compound	system	theory	remark	result	experimental value
HNMe2 adsorbed on Si(111), with one H on each top Si atom	coverage 0.87 per nm², intact	RPBE-D3//r2SCAN+rVV10	not checked against measurements	adsorption energy, negative when adsorption is favourable -0.25 eV	-
alpha-Al	-	r²SCAN	-	lattice parameter a 3.9947 Å	a = 4.05 Å (fcc, 298 K, X-ray diffraction)
ferroelectric orthorhombic HfO<sub>2</sub>	Si–vacancy pair moving on the Hf sublattice, path: the lowest for long-range travel along one line, charge -4	HSE06	a rival form or path lies close; not checked against measurements	lowest principal component of the activation elastic dipole tensor, transition state minus the orientation average of the ground state (positive if the crystal expands) -19.0 eV; middle principal value of the elastic dipole difference between the transition state and the orientational average of the ground state, positive for expansion -8.1 eV; maximum eigenvalue of the elastic dipole difference P<sub>saddle</sub> − ⟨P<sub>gs</sub>⟩, with ⟨ ⟩ the average over orientations (positive = expansive) -4.2 eV	-
Rh(CH<sub>2</sub>CHCH<sub>2</sub>)(CO)* fragmentation step giving Rh(CH<sub>2</sub>CHCH<sub>2</sub>)* + CO* on an Rh(211) slab	-	harmonic transition-state theory on rev-vdW-DF2	this method missed its lab check on barriers; the saddle is mainly another motion than the bond's breaking	200 °C forward rate constant, log10(k/s⁻¹) 8.5; 300 °C forward rate constant, log10(k/s⁻¹) 9.2; 400 °C forward rate constant, log10(k/s⁻¹) 9.7; base-10 logarithm of the per-site reverse rate constant in s⁻¹ at 300 °C and unit coverages 8.5	-